| Formula | Space group | Case | Functional | Average DOS within approximately ±0.2 eV of the Fermi level [states/eV per atom] |
|---|---|---|---|---|
| orthorhombic CPbSnV | #25 | at 10 GPa | GGA-PBE | 0.559 |